DFT results

DFT (PBEsol) gives Au$_\text{i}$ in wurtzite aluminum nitride (charge +1) a distance from Au to N (the nearest N) of 1.96 Å, a distance from Au to N (the 2nd nearest N) of 2.08 Å, a distance from Au to Al (the nearest Al) of 2.24 Å and a distance from Au to Al (the 2nd nearest Al) of 2.37 Å.